Ca₃FeScSi₃O₁₂ (Ia3̄) by HSE06 hybrid DFT => computed lowest direct bandgap 4.14 eV
PdV₄Se₈ (F4̄3m) by r2SCAN meta-GGA => formation energy from the elements -0.79 eV atom⁻¹
LuPoBr (Pmmn) by r2SCAN shifted to the HSE06 gap with spin–orbit coupling => computed absorption onset relative to the band gap 1.01 eV, photon energy hν at the 10 per micron onset of direct absorption 2.38 eV, optical absorption coefficient for vertical transitions at a wavelength of 589 nm 2.7 per μm, maximum theoretical PV efficiency for a 0.5-micrometer-thick absorber (direct absorption only) 9.7 %
C₁₃H₆O₄S₅ (Cm) by r2SCAN+rVV10 => electron band mass 4.60 m0
InSbSe₃ (Cmc2₁) by r2SCAN+rVV10 => Se 4p orbital occupancy per atom 4.5, centre of gravity of the occupied Se 4p states with respect to the top of the valence band -2.99 eV
Sc₃MgCu₄ (R3̄m) by r2SCAN meta-GGA => formation energy from the elements -0.23 eV atom⁻¹
CoRuIr₄ (Cmc2₁) by r2SCAN meta-GGA => Co–Ir nearest-neighbor distance 2.65 angstrom, NN Ir–Ir separation 2.65 angstrom, Ru–Ir nearest-neighbor distance 2.65 angstrom
NaCaScBr₆ (P3̄1c) by HSE06 hybrid DFT => computed lowest direct bandgap 4.61 eV, computed band gap with SOC 4.39 eV
KBaTaS₄ (P2₁/m) by r2SCAN+rVV10 => centre of gravity of the occupied S 3p states with respect to the top of the valence band -1.55 eV
C₁₃H₁₅Cl₂NO₃Ru (P1̄) by r2SCAN+rVV10 => electron band mass 9.90 m0
CaLa₂Ni₉ (R3m) by r2SCAN meta-GGA => magnetic moment at the Ca site -0.04 μB
PtSnSb (P2/m) by r2SCAN meta-GGA => Bader volume averaged over Pt sites 24.2 Å3, Bader volume averaged over Sn sites 22.9 Å3, Bader volume averaged over Sb sites 24.1 Å3
BaRuIn₄ (Pmma) by r2SCAN meta-GGA => atomic volume 25.9 A^3/atom
Cs₃Rb₂NpF₉ (P3̄m1) by r2SCAN+U => Cs 5p orbital occupancy per atom 5.9, centre of gravity of the occupied Cs 5p states with respect to the top of the valence band -6.77 eV, Rb 4p orbital occupancy per atom 6.0, centre of gravity of the occupied Rb 4p states with respect to the top of the valence band -8.29 eV, Np 6d orbital occupancy per atom 1.2, centre of gravity of the occupied Np 6d states with respect to the top of the valence band -4.32 eV
Na₂AuInI₆ (R3) by r2SCAN+rVV10 => formation energy from the elements -0.79 eV atom⁻¹
MgAg₅Al₂ (I4/mmm) by r2SCAN meta-GGA => CIELAB lightness 84, CIELAB a* -1, CIELAB b* 1, colour coordinate C* (CIELAB) 2